Crystal  Symmetry  Functional  Result
C10H10AuN2O2S8  P21/c, #14  r2SCAN+rVV10  average QTAIM charge of N -1.28 e; average QTAIM charge of H 0.17 e; average QTAIM charge of Au 0.41 e; average QTAIM charge of C 0.15 e; average QTAIM charge of O -1.16 e; average QTAIM charge of S 0.16 e
Tb5Mg24  I-43m  r2SCAN  average QTAIM charge of Tb 0.84 e
C10H8BrS8  C2/c  r2SCAN+rVV10  real dielectric function ε1(633 nm) 4.0; imaginary part of the dielectric constant at a wavelength of 633 nm 0.61
IrRhY2  P4/mmm, #123  r2SCAN  density of states at the Fermi level 0.44 per eV per atom
MgK3Br6  Cmc21, #36  r2SCAN+rVV10  free-carrier plasma frequency 2.06 eV; vF,rms 9.91 ×10⁵ m/s; ρ·λ 114 ×10⁻¹⁶ Ω m²; smallest principal plasma frequency 0.00 eV; maximum plasma frequency 3.57 eV; product of resistivity and electron mean free path along the most favourable axis 38.0 ×10⁻¹⁶ Ω m²
Mn2NbO7P  Cm, #8  r2SCAN+U  Néel transition temperature 14 K; mean-field ordering temperature 29 K; paramagnetic Curie temperature θp -20 K; magnon bandwidth 4.0 meV; max. magnon speed 0.87 km s⁻¹; minimum spin-wave velocity 0.47 km s⁻¹
Ga2InAu4  R-3m, #166  r2SCAN  n(Au 5d) per atom summed over filled states 9.6; centroid of the occupied Au 5d PDOS (EF = 0) -4.82 eV; n(In 5s) per atom summed over filled states 1.4; centroid of the occupied In 5s PDOS (EF = 0) -5.70 eV; n(In 5p) per atom summed over filled states 2.1; centroid of the occupied In 5p PDOS (EF = 0) -3.43 eV
Al2Y3  P4/mbm, #127  r2SCAN  real dielectric function ε1(633 nm) -5.5; imaginary part of the dielectric constant at a wavelength of 633 nm 9.4
IrCuKBr6  C2, #5  r2SCAN+rVV10  local magnetic moment on Cu 0.48 μB; local magnetic moment on Ir 0.08 μB
monoclinic NaSbS2  C2/c  r2SCAN  CBM effective mass 0.44 m_0
Fe2WV3  P4/mmm, #123  r2SCAN  n(V 3d) per atom summed over filled states 3.9; centroid of the occupied V 3d PDOS (EF = 0) -2.10 eV; n(W 5d) per atom summed over filled states 5.1; centroid of the occupied W 5d PDOS (EF = 0) -2.54 eV; n(Fe 3d) per atom summed over filled states 6.7; centroid of the occupied Fe 3d PDOS (EF = 0) -2.93 eV
W2Ru3Os3  Pm  r2SCAN  shortest Os–Os distance 2.68 Å; nearest-neighbour bond length d(Ru–Os) 2.68 Å; nearest-neighbour bond length d(W–Ru) 2.69 Å